Computed values

crystal, system, method, remark, initial-state chemical shift of the O 1s binding energy from its mean in the defect-free film [eV], "initial-state contribution to the O 1s binding energy shift, referenced to the same atom with no defect present [eV]"
non-crystalline InGaZnO4, "O atom (bonded to 1 In, 1 Ga and 2 Zn; 3.03 Å from the defect) at an O vacancy (charge 0; the missing O was bonded to 1 In, 1 Ga and 1 Zn; nearest metals In at 1.6 Å, Ga at 1.6 Å, Zn at 2.7 Å, Zn at 3.1 Å and Ga at 3.4 Å)", DFT-r2SCAN, not checked against measurements; a learned potential made the glass; with the core hole its sign may differ, -0.05, 0.08